Ba2NiB2O6 (C2/m)
functional: r²SCAN+U
electron effective mass mn* (density of states): 5.6 m_0
effective DOS Nc (T = 300 K): 3.3e+20 cm^-3
energy difference from the first conduction band to the next with the same spin: 0.20 eV
hole effective mass: 2.1 m_0
density of states effective mass of holes: 2.4 m_0
hole effective density of states (Nv) at room temperature: 9.5e+19 cm^-3

ZrK2CsCl8 (P2/m)
functional: r²SCAN+rVV10
electron effective mass mn* (density of states): 3.6 m_0
effective DOS Nc (T = 300 K): 1.7e+20 cm^-3
energy difference from the first conduction band to the next with the same spin: 2.17 eV
hole effective mass: 0.17 m_0
density of states effective mass of holes: 3.5 m_0
hole effective density of states (Nv) at room temperature: 1.6e+20 cm^-3

cobalt metagermanate (C2/c)
functional: r²SCAN+U
electron effective mass mn* (density of states): 0.35 m_0
effective DOS Nc (T = 300 K): 5.2e+18 cm^-3
energy difference from the first conduction band to the next with the same spin: 1.00 eV
hole effective mass: 10 m_0
density of states effective mass of holes: 8.6 m_0
hole effective density of states (Nv) at room temperature: 6.3e+20 cm^-3

LiZnPO4 (R3)
functional: DFT-r2SCAN
electron effective mass mn* (density of states): 0.53 m_0
effective DOS Nc (T = 300 K): 9.7e+18 cm^-3
CB1–CB2 separation: 2.10 eV
hole effective mass: 12 m_0
density of states effective mass of holes: 8.0 m_0
hole effective density of states (Nv) at room temperature: 5.7e+20 cm^-3

C16H40CuN14 (I4/m)
functional: r²SCAN+rVV10
electron effective mass mn* (density of states): 15 m_0
effective DOS Nc (T = 300 K): 1.5e+21 cm^-3
energy difference from the first conduction band to the next with the same spin: 2.72 eV
opposite-spin CB edge relative to the overall CB minimum: 2.66 eV
density of states effective mass of holes: 13 m_0
hole effective density of states (Nv) at room temperature: 1.2e+21 cm^-3

barium selenite (R3c)
functional: DFT-r2SCAN
electron effective mass mn* (density of states): 1.6 m_0
effective DOS Nc (T = 300 K): 4.9e+19 cm^-3
CB1–CB2 separation: 0.00 eV
hole effective mass: 1.2 m_0
density of states effective mass of holes: 1.1 m_0
hole effective density of states (Nv) at room temperature: 2.9e+19 cm^-3

Bi5Ga3Cl12 (R-3c)
functional: r²SCAN+rVV10
electron effective mass mn* (density of states): 8.8 m_0
effective DOS Nc (T = 300 K): 6.5e+20 cm^-3
CB1–CB2 separation: 0.00 eV
hole effective mass: 7.1 m_0
density of states effective mass of holes: 9.1 m_0
hole effective density of states (Nv) at room temperature: 6.9e+20 cm^-3

RuBaTl2F8 (P2/m)
functional: DFT-r2SCAN
electron effective mass mn* (density of states): 14 m_0
effective DOS Nc (T = 300 K): 1.3e+21 cm^-3
energy difference from the first conduction band to the next with the same spin: 0.00 eV
hole effective mass: 12 m_0
density of states effective mass of holes: 13 m_0
hole effective density of states (Nv) at room temperature: 1.2e+21 cm^-3

NbLa2CaO6 (R-3)
functional: DFT-r2SCAN
electron effective mass mn* (density of states): 6.4 m_0
effective DOS Nc (T = 300 K): 4e+20 cm^-3
energy difference from the first conduction band to the next with the same spin: 0.00 eV
opposite-spin CB edge relative to the overall CB minimum: 0.00 eV
hole effective mass: 3.9 m_0
density of states effective mass of holes: 3.0 m_0

TaLa3O7 (P-1)
functional: DFT-r2SCAN
electron effective mass mn* (density of states): 2.7 m_0
effective DOS Nc (T = 300 K): 1.1e+20 cm^-3
CB1–CB2 separation: 0.17 eV
hole effective mass: 6.9 m_0
density of states effective mass of holes: 9.5 m_0
hole effective density of states (Nv) at room temperature: 7.4e+20 cm^-3

manganese metasilicate (I41/a)
functional: r²SCAN+U
electron effective mass mn* (density of states): 0.29 m_0
effective DOS Nc (T = 300 K): 4e+18 cm^-3
energy difference from the first conduction band to the next with the same spin: 0.69 eV
opposite-spin CB edge relative to the overall CB minimum: 0.04 eV
hole effective mass: 41 m_0
density of states effective mass of holes: 8.5 m_0

PuZrF7 (P21)
functional: DFT-r2SCAN
electron effective mass mn* (density of states): 15 m_0
effective DOS Nc (T = 300 K): 1.4e+21 cm^-3
energy difference from the first conduction band to the next with the same spin: 0.00 eV
opposite-spin CB edge relative to the overall CB minimum: 1.35 eV
density of states effective mass of holes: 29 m_0
hole effective density of states (Nv) at room temperature: 4e+21 cm^-3

SrEuH2Br2 (P4mm)
functional: DFT-r2SCAN
electron effective mass mn* (density of states): 0.39 m_0
effective DOS Nc (T = 300 K): 6.1e+18 cm^-3
energy difference from the first conduction band to the next with the same spin: 0.76 eV
opposite-spin CB edge relative to the overall CB minimum: 0.20 eV
density of states effective mass of holes: 31 m_0
hole effective density of states (Nv) at room temperature: 4.4e+21 cm^-3

calcium tantalum oxynitride (P21/c)
functional: DFT-r2SCAN
electron effective mass mn* (density of states): 0.79 m_0
effective DOS Nc (T = 300 K): 1.8e+19 cm^-3
CB1–CB2 separation: 0.00 eV
hole effective mass: 0.68 m_0
density of states effective mass of holes: 1.5 m_0
hole effective density of states (Nv) at room temperature: 4.6e+19 cm^-3

Ti2FeCsO6 (C2/c)
functional: r²SCAN+U
electron effective mass mn* (density of states): 3.0 m_0
effective DOS Nc (T = 300 K): 1.3e+20 cm^-3
energy difference from the first conduction band to the next with the same spin: 0.02 eV
hole effective mass: 14 m_0
density of states effective mass of holes: 11 m_0
hole effective density of states (Nv) at room temperature: 9.2e+20 cm^-3

CdGdRbSe3 (Cmcm)
functional: r²SCAN+rVV10
electron effective mass mn* (density of states): 23 m_0
effective DOS Nc (T = 300 K): 2.8e+21 cm^-3
energy difference from the first conduction band to the next with the same spin: 0.00 eV
hole effective mass: 1.1 m_0
density of states effective mass of holes: 1.5 m_0
hole effective density of states (Nv) at room temperature: 4.7e+19 cm^-3

YTl3As2O6 (P-3m1)
functional: DFT-r2SCAN
electron effective mass mn* (density of states): 6.7 m_0
effective DOS Nc (T = 300 K): 4.3e+20 cm^-3
CB1–CB2 separation: 0.00 eV
hole effective mass: 1.2 m_0
density of states effective mass of holes: 3.7 m_0
hole effective density of states (Nv) at room temperature: 1.8e+20 cm^-3

C24H31BN9Tl (R3m)
functional: r²SCAN+rVV10
electron effective mass mn* (density of states): 9.9 m_0
effective DOS Nc (T = 300 K): 7.9e+20 cm^-3
CB1–CB2 separation: 0.00 eV
hole effective mass: 1.5 m_0
density of states effective mass of holes: 1.6 m_0
hole effective density of states (Nv) at room temperature: 4.9e+19 cm^-3

silver aluminum telluride (Pmn21)
functional: r²SCAN+rVV10
electron effective mass mn* (density of states): 0.16 m_0
effective DOS Nc (T = 300 K): 1.6e+18 cm^-3
CB1–CB2 separation: 0.05 eV
hole effective mass: 0.46 m_0
density of states effective mass of holes: 0.70 m_0
hole effective density of states (Nv) at room temperature: 1.5e+19 cm^-3

Mg3MnS4 (P-43m)
functional: DFT-r2SCAN
electron effective mass mn* (density of states): 1.2 m_0
effective DOS Nc (T = 300 K): 3.5e+19 cm^-3
energy difference from the first conduction band to the next with the same spin: 0.08 eV
hole effective mass: 1.5 m_0
density of states effective mass of holes: 4.2 m_0
hole effective density of states (Nv) at room temperature: 2.2e+20 cm^-3

GaCd2NaF8 (Cmmm)
functional: DFT-r2SCAN
electron effective mass mn* (density of states): 0.51 m_0
effective DOS Nc (T = 300 K): 9e+18 cm^-3
CB1–CB2 separation: 3.56 eV
hole effective mass: 5.2 m_0
density of states effective mass of holes: 15 m_0
hole effective density of states (Nv) at room temperature: 1.4e+21 cm^-3

CeSrP2 (R-3m)
functional: r²SCAN+rVV10
electron effective mass mn* (density of states): 21 m_0
effective DOS Nc (T = 300 K): 2.3e+21 cm^-3
CB1–CB2 separation: 0.06 eV
hole effective mass: 1.3 m_0
density of states effective mass of holes: 2.2 m_0
hole effective density of states (Nv) at room temperature: 8.1e+19 cm^-3

Ac2LaCs3Te6 (C2/m)
functional: r²SCAN+rVV10
electron effective mass mn* (density of states): 1.3 m_0
effective DOS Nc (T = 300 K): 3.6e+19 cm^-3
CB1–CB2 separation: 0.23 eV
hole effective mass: 0.93 m_0
density of states effective mass of holes: 1.6 m_0
hole effective density of states (Nv) at room temperature: 5.2e+19 cm^-3

URbO3Br (P21/m)
functional: DFT-r2SCAN
electron effective mass mn* (density of states): 20 m_0
effective DOS Nc (T = 300 K): 2.2e+21 cm^-3
CB1–CB2 separation: 0.00 eV
hole effective mass: 5.2 m_0
density of states effective mass of holes: 5.5 m_0
hole effective density of states (Nv) at room temperature: 3.2e+20 cm^-3